Simulation summary

Within r2SCAN+rVV10, P21/m NbSe3(001) on Pm-3m Ti3AlC(110) is found to have a work of separation of 3.51 J/m², a shortest distance across of 2.44 Å and a contact potential of 1.21 eV. Within r2SCAN+rVV10, the cubic TaC (100)/rhombohedral LiRhO$_2$ (0001) interface (remark: this method failed a lab check: work of separation) is found to have a work of separation of 0.82 J/m². Within r2SCAN meta-GGA, amorphous SiO$_2$/largely crystalline HfO$_2$ with a mixed oxide layer of 50% Be and 50% P (remark: a learned potential made the glass) is found to have a threshold shift of -0.254 V, an added thickness of 2.517 Å and an energy per cation from its crystalline oxide of -0.234 eV. Within HSE06+SOC, the junction between GaSb and In$_{0.0625}$Al$_{0.9375}$As$_{0.75}$Sb$_{0.25}$ on a (001) InAs$_{0.625}$P$_{0.375}$ substrate is found to have an electron barrier from the first layer into the second of -0.089 eV, a hole barrier from the first layer into the second of 0.794 eV, a calculated first layer's gap of 0.670 eV and a calculated second layer's gap of 1.374 eV. Within HSE06+SOC, the junction between GaP and Al$_{0.8125}$Ga$_{0.1875}$P on a (001) GaP substrate is found to have an electron barrier from the first layer into the second of -0.493 eV, a hole barrier from the first layer into the second of 0.483 eV, a calculated first layer's gap of 2.218 eV and a calculated second layer's gap of 2.208 eV. the Mn$_3$W/a-Al$_2$O$_3$ interface was studied in r2SCAN meta-GGA (remark: a learned potential made the glass; this method failed a lab check: effective work function on HfO₂), where its effective work function equals 4.181 eV. Within r2SCAN meta-GGA, As substituting for Si at the NiSi(100)/Si(111) interface (1.3×10¹⁴ atoms/cm²) (remark: a nearly equal site gives another shift; an idealized interface; this method failed its lab check) is found to have a shift of the electron barrier (doped less clean) of -0.02 eV. Within r2SCAN+rVV10, the cubic ScAl$_3$ (110)/rhombohedral CuRhO$_2$ (01-12) interface (remark: this method failed a lab check: work of separation) is found to have a work of separation of 3.12 J/m².